Simulation summary

| Crystal | System | Theory | Remark | Passivation reaction energy (negative if exothermic) exchanging atoms with Cl2 molecules and O2 molecules (Fermi level at mid-gap of monolayer WS2) [eV] |
|---|---|---|---|---|
| O dangling bond (backed by two Hf) with Cl in place of the O near the interface of amorphous HfO2 on monolayer WS2 | 1.2 angstroms inside the HfO<sub>2</sub> (amorphous) from interface 1 | r²SCAN+rVV10 | one site in one model; not checked against measurements | 0.53 |